Computed values

Sn3Ge3Si4 (Imm2), +1.5% uniaxial strain along [010] by PBEsol+SOC => density of states within about 0.2 eV of the Fermi level 0.106 states/eV per atom, energy relative to the unstrained cell 1.515 meV/atom, uniaxial stress, positive in tension 1.187 GPa
hexagonal close-packed palladium by PW91 => density of states within about 0.2 eV of the Fermi level 2.284 states/eV per atom, mean Fermi velocity 2.540 10⁵ m/s
TiSnSe4, nanosheet by DFT-LDA (remark: doubtful) => density of states within about 0.2 eV of the Fermi level 0.225 states/eV per atom
Ti2TaVC4 (C2/m), -4.5% (001) biaxial strain, out-of-plane dimension fixed by GGA-PBEsol => density of states within about 0.2 eV of the Fermi level 0.328 states/eV per atom, mean in-plane stress, positive in tension -42.58 GPa
FeCoSi4 (R-3m) by vdW-DF => density of states within about 0.2 eV of the Fermi level 0.643 states/eV per atom
Ba2SnRuO6 (Fm-3m) by optB86b-vdW => density of states within about 0.2 eV of the Fermi level 0.469 states/eV per atom, spin polarisation near the Fermi level -89.01 %, largest spin moment on one atom 1.421 μB
B5N3P2 (R3m), keeping the B5N3As2 lattice by GGA-PBEsol => density of states within about 0.2 eV of the Fermi level 0.045 states/eV per atom
SiTe2, sheet by revPBE => density of states within about 0.2 eV of the Fermi level 0.431 states/eV per atom
Pd5B (I4/mmm), -2.4% strain applied along the [110] axis by GGA-PBE => density of states within about 0.2 eV of the Fermi level 0.755 states/eV per atom, energy relative to the unstrained cell 4.673 meV/atom, uniaxial stress, positive in tension -4.121 GPa
L10 NiFe (P4/mmm) by GGA-PBE => density of states within about 0.2 eV of the Fermi level 0.638 states/eV per atom, mean Fermi velocity 4.691 10⁵ m/s, spin polarisation near the Fermi level -45.08 %, largest spin moment on one atom 2.639 μB; vs observed: Fe0.5Ni0.5 (alloy, Fm-3m): ordered moment 2.6 μB (for Fe, neutron diffraction and magnetometry)
La2SbO2 (I4/mmm) by DFT-LDA (remark: doubtful) => density of states within about 0.2 eV of the Fermi level 0.168 states/eV per atom
Al3Ni2 (P4/mmm), on the lattice of Fe3Ni2 by vdW-DF-cx => density of states within about 0.2 eV of the Fermi level 0.344 states/eV per atom
IrPtAl2 (P4/mmm), +3% biaxial strain in the (001) plane by GGA-PBEsol => density of states within about 0.2 eV of the Fermi level 0.295 states/eV per atom
NbSi2O6 (C222) by r²SCAN => density of states within about 0.2 eV of the Fermi level 0.296 states/eV per atom
GeS2 (germanium disulfide) (P63/mmc) by PBE+D3(BJ) => density of states within about 0.2 eV of the Fermi level 0.366 states/eV per atom, energy relative to the I-42d structure 377.5 meV/atom
CuAl5 (P4/mmm) by GGA-PBEsol => density of states within about 0.2 eV of the Fermi level 0.368 states/eV per atom